* aqueous species TeOF₆²⁻, spin singlet, pentagonal-bipyramidal coordination: ωB97M-V/SMD//B3LYP-D4 with no outer waters Te–F Wiberg bond index (min) 0.41, Te–F Wiberg bond index (highest value) 0.50, Te–oxo Wiberg bond index 1.00